Within HSE06 on r2SCAN geometries, an O atom (bonded to 1 In, 1 Ga and 1 Zn; 3.13 Å from the defect) at an O vacancy (charge +2; the missing O was bonded to 2 Ga and 1 Zn; nearest metals Ga at 2.1 Å, Ga at 2.7 Å, Zn at 2.7 Å, Ga at 3.4 Å and Zn at 3.9 Å) in amorphous InGaZnO4 (cooled at 270 K/ps) (remark: such values missed their lab check; a learned potential made the glass) is found to have a C_Q (e²qQ/h) of ¹⁷O of 4.78 MHz. Within TASK, interstitial H near the interface of amorphous Al2O3 on amorphous InGaZn4O7 (3.9 Å into the amorphous Al2O3 from interface 1, bonded to 1 O at charge +1, bonded to 2 Al at charge -1) (remark: one site in one model; shallow levels aren't counted) is found to have a stable charge q between the valence and conduction band edges of a-InGaZn<sub>4</sub>O<sub>7</sub> of 1 e.